Simulation summary

* AgTaMoO₆ (space group P3̄1c): DFT-HSE06 theoretical VBM–CBM gap 2.1 eV
* Ag₃NpBr₆Cl₂ (space group C2/m): r2SCAN+rVV10 m(Np) 2.96 Bohr magnetons, m(Cl) -0.04 Bohr magnetons
* Sb (space group Pmma): r2SCAN+rVV10 lightness in the CIE L*a*b* color space 94, a* value 0.00, CIE b* -1, CIE 1976 a,b chroma 1
* AlRhNpO₆ (space group P4₂nm): DFT-r2SCAN effective hole mass parallel to the ab plane 6.7 m_0, c-axis hole mass m_h,c 1.8 m_0
* La₄Ti₅Si₄O₂₂ (space group C2/m): r2SCAN+U electron effective mass 2.00 m_0
* LiPtF₆ (space group R3̄): DFT-r2SCAN n(Pt 5d) per atom summed over filled states 7.0, DOS-weighted average of E − E_F over occupied Pt 5d states -4.39 eV, n(F 2p) per atom summed over filled states 5.5, DOS-weighted average of E − E_F over occupied F 2p states -3.25 eV
* CoFeCm₂O₆ (space group P2₁/c): r2SCAN+U mean Bader effective charge Q_B of Co 1.53 e, mean Bader effective charge Q_B of Fe 1.88 e, ⟨q_Bader⟩(Cm) 2.13 e, mean Bader effective charge Q_B of O -1.28 e
* PuOs₃B₂ (space group P6/mmm): DFT-r2SCAN bare Drude plasma energy 3.42 eV, minimum unscreened ħω_p over polarizations 3.05 eV, position of the lowest plasmon resonance 17.01 eV, plasmonic FOM (−Re ε/Im ε) at 633 nm 0.14, solar absorptivity of the opaque material 43 %, T_vis of a 10 nm film 32 %
* Ni₆Cu₅Ga (space group Immm): DFT-r2SCAN average Bader volume per Ni atom 11.2 Å^3, average Bader volume per Cu atom 10.8 Å^3, average Bader volume per Ga atom 11.1 Å^3
* YPd₄Ge (space group Pmma): DFT-r2SCAN small-sphere absorption in water over the 400–700 nm range 14 μm²/μm³, small-sphere absorption in water over the 700–1350 nm range 4.3 μm²/μm³
* RuBrF₃ (space group Cmmm): r2SCAN+rVV10 mean Bader effective charge Q_B of Ru 1.82 e, mean Bader effective charge Q_B of Br -0.11 e, mean Bader effective charge Q_B of F -0.57 e
* CaCuAgSi2 (space group I-4m2): DFT-r2SCAN lightness in the CIE L*a*b* color space 66, a* value 2, CIE b* -5, CIE 1976 a,b chroma 6
* SrLa4Y3Se8 (space group R-3m): r2SCAN+rVV10 absorptive part of the interband relative permittivity at 3 eV 1.1, absorptive part of the interband relative permittivity at 5 eV 6.6
* Nb₂Ga₃ (space group P4/m): DFT-r2SCAN lightness in the CIE L*a*b* color space 76, a* value 1, CIE b* 4, CIE 1976 a,b chroma 4
* Hf2Ru3Si4 (space group C2/c): DFT-r2SCAN DOS at E_F with SOC 0.34 per eV per atom, E_coh (SOC) 6.31 eV per atom
* La₄YTe₅ (space group I4/m): r2SCAN+rVV10 DOS at E_F with SOC 0.68 per eV per atom
* Au2HfTe3 (space group C2/m): r2SCAN+rVV10 energy spacing of the two uppermost valence bands 0.15 eV
* ordered TiPtCuIn₀.₅Al₀.₅ (space group P4̄m2): DFT-r2SCAN n(Ti 3d) per atom summed over filled states 2.9, DOS-weighted average of E − E_F over occupied Ti 3d states -2.24 eV, n(Pt 5d) per atom summed over filled states 8.9, DOS-weighted average of E − E_F over occupied Pt 5d states -4.21 eV, n(Cu 3d) per atom summed over filled states 9.7, DOS-weighted average of E − E_F over occupied Cu 3d states -3.27 eV
* LiMgPtO4 (space group Imma): DFT-r2SCAN Curie point 116 K, magnetic transition temperature from mean-field theory (MFT) 157 K, Curie-Weiss temperature θ_CW 157 K, magnon energy bandwidth 153 meV
* La₃Ru₂Al₃ (space group C2/m): DFT-r2SCAN intensity reflection coefficient at 450 nm 51 %, intensity reflection coefficient at 550 nm 54 %, intensity reflection coefficient at 633 nm 56 %, intensity reflection coefficient at 650 nm 55 %
* CrCoB₃ (space group Cmcm): DFT-r2SCAN N(E_F) 0.36 per eV per atom
* CsUO₂(NO₃)₃ (space group R3̄c): DFT-r2SCAN energy spacing of the two uppermost valence bands 0.00 eV
* Hf₃Al₇ (space group C2/m): DFT-r2SCAN small-sphere absorption in water over the 400–700 nm range 12 μm²/μm³, small-sphere absorption in water over the 700–1350 nm range 4.7 μm²/μm³
* K₃NpO₄(OH)₂·2H₂O (space group P2₁/c): DFT-r2SCAN ratio of bulk to shear moduli (K/G) 2.14, speed of longitudinal sound waves 3.87 km/s, transverse speed of sound 2.08 km/s, mean sound speed 2.32 km/s, θ_D 300 K, amorphous limit of the lattice thermal conductivity 0.84 W/m-K
* Na₂Cu₂Se₃ (space group C2/m): DFT-r2SCAN small-sphere absorption in water over the 400–700 nm range 14 μm²/μm³, small-sphere absorption in water over the 700–1350 nm range 13 μm²/μm³
* TiCuAs2 (space group P4/nmm): DFT-r2SCAN formation enthalpy -0.5 eV per atom
* Hf₃Cu₄Ga₂ (space group P6̄2m): DFT-r2SCAN bulk modulus B 146 GPa
* CaZnGeO₄ (space group Cmcm): DFT-r2SCAN second-order elastic constant C44 15.7 GPa, second-order elastic constant C55 34.8 GPa, second-order elastic constant C66 28.7 GPa
* BaSn₄Bi₂ (space group C2/m): r2SCAN+rVV10 N(E_F) 0.39 per eV per atom
* YCuGa₄ (space group Cmcm): DFT-r2SCAN small-sphere absorption in water over the 400–700 nm range 10 μm²/μm³, small-sphere absorption in water over the 700–1350 nm range 3.3 μm²/μm³
* Sc2RhSi (space group Amm2): DFT-r2SCAN V_zz(Rh) 9.43 ×10²¹ V/m², EFG asymmetry (Rh) 0.01, V_zz(Si) 4.06 ×10²¹ V/m², EFG asymmetry (Si) 0.03
* LaCo₂Ga₂ (space group I4/mmm): DFT-r2SCAN (remark: With all its spins parallel, the crystal lies 77 meV per spin above this order in r2SCAN, which is far less than in the model. So its spins don't follow the model, and none of these values can be relied on) mean combined spin moment of each Co atom and the polarization it induces 0.85 Bohr magnetons